Simulation summary

At the HSE06 level, Li5CuS3 [P4/nmm, no. 129] shows a computed VBM–CBM gap of 3.00 eV.
According to r2SCAN, NaY2CuS4 [R3m, no. 160] has a mean atomic volume of 21.4 Å³ per atom.
When CrF4 (phase not stated) is measured, the formation enthalpy is -1248 kJ/mol, or -2.587 eV/atom. According to r2SCAN+U, CrF4 [C2, no. 5] has a formation energy per atom of -2.51 eV/atom.
According to r2SCAN+rVV10, HgHfSe2 [P-3m1] has a volumetric mass density of 8.46 g/cm³, an E_hull (compound itself excluded from the hull) of 31 meV/atom and an atomization energy per atom of 4.34 eV/atom.
At the r2SCAN+U level, LaCeTeF4 [R3m, no. 160] shows a volumetric mass density of 6.40 g/cm³ and an E_hull (compound itself excluded from the hull) of -6 meV/atom.
At the r2SCAN+rVV10 level, Ir2S2BrCl [Pmm2, no. 25] shows a magnetic moment per atom of 0.00 Bohr magnetons per atom.
According to r2SCAN, TiTa4N5 [R-3m, no. 166] (remark: the magnetic order is undecided) has a magnetic moment per atom of 0.08 Bohr magnetons per atom.
At the PBE level, PbAl2O4 [Amm2, no. 38] shows a formation energy per atom of -2.43 eV/atom.
According to r2SCAN, TiFe2P2 [I4/mmm] has a computed VBM–CBM gap of 0.00 eV.
At the r2SCAN+rVV10 level, NbVO4 [I41] shows a mean atomic volume of 11.0 Å³ per atom.
At the r2SCAN level, EuMg2F6 [Fm-3m, no. 225] shows a maximum on-site magnetic moment of 6.88 Bohr magnetons, a magnetization of 0.69 T and a magnetic energy difference ΔE = E_other − EFM (lowest-energy other order) of 0.8 meV per magnetic atom.
At the r2SCAN+rVV10 level, EuInBS4 [Ama2, no. 40] shows a mean atomic volume of 21.1 Å³ per atom.